Sr₃Ra₃S₂O₄ (P1̄, No. 2) by DD-r2SCANH -> computed VBM–CBM gap 4.16 eV
Al₂GaB₂N₅ (R3m, No. 160) by vdW-DF2 -> reciprocal of the direction-averaged inverse hole effective mass 0.816 m₀